Zn4SeS3 [P-43m]
functional: PET-MAD-S 1.6 (machine-learned potential)
energy of mixing ΔE_mix (reference states: ZnS and ZnSe, both in space group F-43m): 8.506 meV/atom